DFT results

r²SCAN gives cubic calcium metasilicate perovskite (space group Pm3̄m) (uniaxially strained by +1% along [001]) a strain energy of 0.791 meV atom⁻¹ and a σ_uniaxial (tensile > 0) of 2.753 GPa.
BEEF-vdW predicts that Hg₂SeTe (space group P3m1) (uniaxially strained by +2.25% along [11̄00]) has a strain energy of 1.370 meV atom⁻¹ and a σ_uniaxial (tensile > 0) of 0.607 GPa.
Stillinger-Weber (force field) gives CdZn₃Se₂Te₂ (space group R3m) (uniaxially strained by +1.5% along [112̄0]) a strain energy of 1.324 meV atom⁻¹ and a σ_uniaxial (tensile > 0) of 1.044 GPa.
rVV10 predicts that InGa₃Te₂S₂ (space group P3m1) (applied [11̄00]–[112̄0] shear of +1.12%) has a strain energy of 0.178 meV atom⁻¹ and a τ of 0.220 GPa.
GFN1-xTB (tight binding) predicts that Sn₉Si (space group R3m) ((0001)-plane biaxial strain: +3%) has a strain energy of 17.83 meV atom⁻¹ and a mean in-plane stress (negative in compression) of 2.850 GPa.
r2SCAN+SOC gives A15 V₃Au ((001)-plane biaxial strain: +1.2%) a strain energy of 5.358 meV atom⁻¹ and a mean in-plane stress (negative in compression) of 4.952 GPa.
GFN1-xTB (tight binding) gives B3N2P (space group I-4m2) (-1.6% uniaxial strain along [110]) a strain energy of 2.752 meV atom⁻¹ and a σ_uniaxial (tensile > 0) of -7.045 GPa.
PET-MAD-S 1.6 (machine-learned potential) gives Ti₆Ga₂C (space group P4/mmm) (uniaxially strained by -1% along [001]) a strain energy of 0.472 meV atom⁻¹ and a σ_uniaxial (tensile > 0) of -0.997 GPa.
PBEsol gives Ge₄SnSSe₄ (space group R3m) (uniaxially strained by +2.25% along [11̄00]) a strain energy of 1.199 meV atom⁻¹ and a σ_uniaxial (tensile > 0) of 0.099 GPa.
r²SCAN gives CsRb₂NbSe₃Te (space group Cm) (uniaxially strained by +2% along [010]) a strain energy of 0.690 meV atom⁻¹ and a σ_uniaxial (tensile > 0) of 0.265 GPa.
r2SCAN+D3(BJ)-ATM predicts that stannite copper cadmium germanium selenide (space group I4̄2m) (uniaxially strained by +1.6% along [100]) has a strain energy of 0.791 meV atom⁻¹ and a σ_uniaxial (tensile > 0) of 0.705 GPa.
MACE-MPA-0 (machine-learned potential) predicts that ZnGa4P4S (space group R3m) (+0.5% biaxial strain in the (11-20) plane) has a strain energy of 0.479 meV atom⁻¹ and a mean in-plane stress (negative in compression) of 0.731 GPa.
PBEsol predicts that zincblende magnesium selenide (applied [001]–[110] shear of +1.2%) has a strain energy of 0.260 meV atom⁻¹ and a τ of 0.267 GPa.
Stillinger-Weber (force field) gives CdZn₃Se₄ (space group R3m) ((112̄0)-plane biaxial strain: -2.4%) a strain energy of 9.955 meV atom⁻¹ and a mean in-plane stress (negative in compression) of -2.878 GPa.
non-SCC DFTB (tight binding) predicts that w-boron nitride (space group P6₃mc) (uniaxially strained by -1.5% along [112̄0]) has a strain energy of 3.172 meV atom⁻¹ and a σ_uniaxial (tensile > 0) of -10.92 GPa.
GFN1-xTB (tight binding) gives SnGe3 (space group R3m) (+1.5% biaxial strain in the (0001) plane, other dimensions held) a strain energy of 5.293 meV atom⁻¹ and a mean in-plane stress (negative in compression) of 2.072 GPa.